According to DFT-HSE06, a neutral H interstitial in Hf3GaN [Cmcm] (30-atom cell, from the pure elements) (remark: doubtful: it includes the strain energy of another functional's geometry) has a formation energy of -0.51 eV.

According to DFT-HSE06, a neutral Ag-on-Te antisite (Ag_Te) (next to 1 Ag and 3 Pt) in rhombohedral Ag3Pt3Te8 [#166] (vs. pure elements, 28 atoms/cell) (remark: doubtful: it includes the strain energy of another functional's geometry) has a formation energy of 1.48 eV.

At the DFT-HSE06 level, a neutral Ba vacancy (V_Ba) in tetragonal Sn2Al2Ba [#129] (vs. pure elements, 30 atoms/cell) (remark: doubtful: it includes the strain energy of another functional's geometry) shows a formation energy of 2.68 eV.

At the PET-OMAD-S (machine-learned potential) level, a neutral Pd vacancy (V_Pd) (4-fold site) in tetragonal AgPd3La2P4 [#115] (vs. pure elements, 40 atoms/cell) shows a formation energy of 1.30 eV.

At the r²SCAN+D3(BJ) level, a neutral Br self-interstitial (Br_i) in hexagonal MgCsBr3 [#194] (vs. pure elements, 30 atoms/cell) (remark: doubtful: it includes the strain energy of another functional's geometry) shows a formation energy of 1.09 eV.

According to AM05, a neutral Al-on-Ni antisite (Al_Ni) in orthorhombic Al6CuNi2Pt3 [#65] (vs. pure elements, 24 atoms/cell) (remark: doubtful: it includes the strain energy of another functional's geometry) has a formation energy of 1.42 eV.

According to DFT-r2SCAN, a neutral Gd interstitial in CsGdTe4 [P4/nbm] (24-atom cell, from the pure elements) (remark: doubtful) has a formation energy of 0.61 eV.

According to r²SCAN+SOC, a neutral Al vacancy (site 3 of 5) in Pt3NiCuAl7 [Amm2] (24-atom cell, from the pure elements) (remark: doubtful: it includes the strain energy of another functional's geometry) has a formation energy of 3.41 eV.

At the DFT-r2SCAN level, a neutral Si vacancy (V_Si) in tetragonal Fe4Nb5Si4 [#87] (vs. pure elements, 26 atoms/cell) shows a formation energy of 1.46 eV.

According to DFT-PBEsol, a neutral Li vacancy (3-fold site) in Li2MgCoF6 [R3] (40-atom cell, from the pure elements) has a formation energy of 3.41 eV.

According to MS-PBEl, a neutral O vacancy (V_O) (site 3 of 4) in monoclinic Ga2AlLi3O6 [#8] (vs. pure elements, 36 atoms/cell) (remark: doubtful: it includes the strain energy of another functional's geometry) has a formation energy of 4.93 eV.

At the BEEF-vdW level, a neutral Sn vacancy (V_Sn) in orthorhombic SnZnNbTi [#47] (vs. pure elements, 32 atoms/cell) (remark: doubtful: it includes the strain energy of another functional's geometry) shows a formation energy of 2.42 eV.

According to BLYP, a neutral Ga-on-Rh antisite (Ga_Rh) in cubic GaRh4LiO8 [#216] (vs. pure elements, 56 atoms/cell) (remark: doubtful: it includes the strain energy of another functional's geometry) has a formation energy of -2.62 eV.

According to DFT-HSE06, a neutral Se vacancy (V_Se) (site 1 of 3) in monoclinic Zn5MgS3Se3 [#8] (vs. pure elements, 36 atoms/cell) has a formation energy of 3.87 eV.

According to PET-MAD-S 1.6 (machine-learned potential), a neutral Ag-on-Sr antisite in SrAg2Te2 [I4/mmm] (25-atom cell, from the pure elements) has a formation energy of 4.49 eV.

At the PET-OMat-S (machine-learned potential) level, a neutral Na-on-Ga antisite (Na_Ga) in tetragonal GaNa3I4 [#139] (vs. pure elements, 32 atoms/cell) shows a formation energy of -1.84 eV.

According to DFT-r2SCAN, a neutral Y-on-Nb antisite (Y_Nb) in triclinic Nb2Y2C3 [#2] (vs. pure elements, 35 atoms/cell) has a formation energy of 0.93 eV.

According to DFT-PBEsol, a neutral F vacancy (site 1 of 6) in CsSnGaF6 [P1] (27-atom cell, from the pure elements) has a formation energy of 5.18 eV.

According to DFT-r2SCAN, a neutral Al vacancy (V_Al) (site 1 of 2) in orthorhombic ordered Sc0.4Al0.6N [#44] (vs. pure elements, 50 atoms/cell) has a formation energy of 9.09 eV.

According to rMS-RPBEl, a neutral P vacancy (V_P) (site 5 of 7) in monoclinic Al2Ga6NP7 [#6] (vs. pure elements, 32 atoms/cell) (remark: doubtful: it includes the strain energy of another functional's geometry) has a formation energy of 3.00 eV.

According to r²SCAN+rVV10, a neutral P-on-As antisite (P_As) (next to 1 Ga and 3 In) in monoclinic Ga2In2P3As [#6] (vs. pure elements, 32 atoms/cell) has a formation energy of -0.11 eV.

According to r²SCAN-L, neutral H at an interstitial site (H_i) in triclinic Al2Ga6N5As3 [#1] (vs. pure elements, 32 atoms/cell) (remark: doubtful: it includes the strain energy of another functional's geometry) has a formation energy of 0.59 eV.

According to PET-OMat-S (machine-learned potential), a neutral Au-on-Ni antisite (Au_Ni) in tetragonal Cu2Au4Ni [#139] (vs. pure elements, 28 atoms/cell) has a formation energy of 0.11 eV.

According to DFT-PBEsol, a neutral O vacancy (V_O) (site 4 of 4) in monoclinic Pb2UTeO8 [#14] (vs. pure elements, 24 atoms/cell) has a formation energy of 1.50 eV.

According to DFT-PBEsol, a neutral Mn-on-Mg antisite (Mn_Mg) (next to 12 Mg) in hexagonal GaMnMg14 [#187] (vs. pure elements, 48 atoms/cell) has a formation energy of 0.87 eV.

At the DFT-r2SCAN level, a neutral Zr vacancy in ZrIrPt2 [P4/mmm] (32-atom cell, from the pure elements) shows a formation energy of 5.38 eV.

According to r²SCAN+rVV10, a neutral Ba vacancy (V_Ba) (site 1 of 2) in trigonal Cu2RuBa3O9 [#164] (vs. pure elements, 30 atoms/cell) has a formation energy of 9.60 eV.

According to N12, a neutral Cd vacancy (site 3 of 4) in Cd4ZnSe2Te3 [Imm2] (30-atom cell, from the pure elements) (remark: doubtful: it includes the strain energy of another functional's geometry) has a formation energy of 2.48 eV.

At the r²SCAN+rVV10 level, neutral O at an interstitial site (O_i) in rhombohedral Al3In5As4Sb4 [#160] (vs. pure elements, 48 atoms/cell) (remark: doubtful: it includes the strain energy of another functional's geometry) shows a formation energy of -1.13 eV.

At the SevenNet-l3i5 (machine-learned potential) level, neutral O at an interstitial site (O_i) in tetragonal Zn2BaSi2 [#139] (vs. pure elements, 25 atoms/cell) shows a formation energy of -2.54 eV.

At the r²SCAN+D3(BJ)-ATM level, a neutral Ag-on-Sn antisite (Ag_Sn) (site 1 of 3) in tetragonal Sn4AlAg3Sr2 [#115] (vs. pure elements, 30 atoms/cell) (remark: doubtful) shows a formation energy of 0.42 eV.

According to DFT-PBEsol, a neutral In vacancy (V_In) (site 5 of 5) in monoclinic GaIn5P3As3 [#8] (vs. pure elements, 36 atoms/cell) (remark: doubtful) has a formation energy of 3.49 eV.